{"formula": "the reaction SiH2Cl2* → SiHCl2* + H* on Ni/Si-terminated NiSi(111) precovered with 8.6 CO per nm²", "case": "1.16 nm² cell", "xc": "harmonic transition-state theory on RPBE//rev-vdW-DF2", "remark": "the surface itself rearranges; the barrier may be too high, as the path starts above the reactants' lowest state; the reactant is unbound in this method, so this means little", "log10 of the rate constant of the forward reaction in s⁻¹ at 200 °C": -8.3, "log10 of the rate constant of the forward reaction in s⁻¹ at 300 °C": -4.8, "log10 of the rate constant of the forward reaction in s⁻¹ at 400 °C": -2.4}
{"formula": "Ru1 Ti1", "sg": "Pm-3m, no. 221", "case": "magnesium impurity atoms dissolved, rich limits set by the pure elements or spontaneous vacancies, ignoring other compounds", "xc": "RPBE on r2SCAN geometries", "remark": "the same calculation in r2SCAN missed its lab check; may not be converged with the cell's size; this route is in doubt", "equilibrium activation energy for diffusion by the Ti vacancy mechanism, relative to its most stable site (Ru-rich limit) [eV]": 4.60, "equilibrium activation energy for diffusion by the Ti vacancy mechanism, relative to its most stable site (Ti-rich limit) [eV]": 6.37}
{"formula": "SiGe (space group F-43m) doped with V to 1.5×10²¹ cm⁻³ (6.25% substitution of Si)", "case": "ordered alloy, periodic array of neutral dopants, at the undoped r2SCAN lattice, no spin-orbit coupling", "xc": "TASK on r2SCAN geometries", "remark": "not checked against measurements", "Ec(L) − E_CBM in the undoped host [eV]": 0.541}
{"formula": "NbF5 + CH3SH → Nb(CH3S)F4 + HF (gas-phase protonolysis)", "xc": "CCSD(T)//ωB97X-D3(BJ)", "remark": "the same calculation in ωB97M-V missed its lab check on transition metals' reaction enthalpies", "ΔrH(298 K) [kJ/mol]": 47.6}
{"formula": "rock-salt PbSe", "case": "carbon on the lead site (C_Pb)", "xc": "DD-RSH-CAM", "remark": "a lower state may be missing; spin-orbit coupling matters here, and is left out; this method missed its lab check", "(+2/+1) double donor level above the valence band [eV]": 0.43, "(+2/+1) double donor level below the conduction band [eV]": 0.10}
{"formula": "initially clean Au(111) after adsorption of 3.4 Cl atoms per nm²", "case": "0.87 nm² cell", "xc": "r2SCAN+rVV10", "pre-modification mean Bader charge of surface Au that becomes bonded to 1 added Cl [e]": -0.03, "Q_Bader (mean, after modification) of surface Au bonded to 1 added Cl [e]": 0.10, "average backbond length to Au before the modification for surface Au bound to 1 of the added Cl (intact backbonds only) [Å]": 2.907, "mean Au–Au back-bond length after modification, intact back bonds of surface Au bonded to 1 added Cl [Å]": 2.912}
{"formula": "Rh", "sg": "Fm-3m", "case": "Ru-O pair (Ru on Rh's site and interstitial O), 108-site supercell", "xc": "DFT-r2SCAN", "remark": "not checked against measurements; only an order of magnitude, with no vibrational entropy", "log₁₀ Keq for the pairing reaction X + Y ⇌ XY at 100 °C (dilute limit, concentrations normalized per host atom)": 2.5, "log₁₀ Keq for the pairing reaction X + Y ⇌ XY at 400 °C (dilute limit, concentrations normalized per host atom)": 1.8}
{"formula": "N1 V2", "sg": "P-31m, no. 162", "case": "B bound to the V vacancy, B next to 1 N, including the vacancy's formation, B taken from α-rhombohedral B, removed V referred to the pure element", "xc": "r2SCAN+rVV10 on rescaled r2SCAN geometries", "remark": "not checked against measurements", "dissolution energy neglecting zero-point vibrations [eV]": 3.15}
{"formula": "As1 Ga1", "sg": "F-43m, no. 216", "case": "ordered alloy formed by replacing 1 out of every 8 As atoms with Te, neutral Ga8As7Te cell of symmetry F-43m, in tension along [111], other stresses relaxed", "xc": "DFT-r2SCAN", "true tensile stress at 1% strain [GPa]": 0.49, "true tensile stress at 2.5% strain [GPa]": 1.85, "true tensile stress at 5% strain [GPa]": 4.14, "true tensile stress at 7.5% strain [GPa]": 6.36, "true tensile stress at 10% strain [GPa]": 8.19, "true tensile stress at 12.5% strain [GPa]": 9.54}
{"formula": "amorphous ternary oxide containing indium and zinc in a mole ratio of 1 to 2", "case": "O atom (bonded to 4 In; 2.32 Å from the defect) at interstitial H (charge +1; as a hydroxyl; nearest metals Zn at 2.3 Å, In at 2.5 Å, In at 2.6 Å, In at 2.8 Å and In at 2.9 Å)", "xc": "LAK on r2SCAN geometries", "remark": "such values missed their lab check; a learned potential made the glass", "¹⁷O quadrupole coupling C_Q (eQV_zz/h) [MHz]": 1.12}
{"formula": "perovskite BaTiO3 with 1 Al for Ti and 1 interstitial H in 8 formula units", "case": "lowest arrangement found, stress-free, space group P1, pseudocubic axes a ≤ b ≤ c, single domain at 0 K and fixed strain", "xc": "DFT (LDA)", "remark": "the same calculation in r2SCAN+rVV10 missed its lab check; the cell is polar, so this may be a frozen ferroelectric's response", "a-axis relative permittivity between −1 and +1 MV/cm": 121, "induced dipole moment per unit volume along a at 1 MV/cm (stiffer bias polarity) [μC/cm2]": 9.74, "energy stored per unit volume at 1 MV/cm along a, in the less easily polarised sense [J/cm³]": 4.45, "ΔPa at E = 1 MV/cm (softer polarity) [μC/cm2]": 11.44, "dielectric energy density under 1 MV/cm applied in the more polarizable sense along a [J/cm³]": 4.43}
{"formula": "SiH3SiHSiH3 on tetragonal MoSi2(112), Si-terminated, precovered with (CH3)3CN (2.4 nm⁻²)", "case": "1.65 nm² cell", "xc": "rev-vdW-DF2", "remark": "this method missed its lab check on clean surfaces; the layer rearranges into a higher form than its reference, and a lower one may exist; the clean surface's cell may differ in width", "ΔE_ads relative to the clean surface (positive = weaker adsorption) [eV]": 0.61}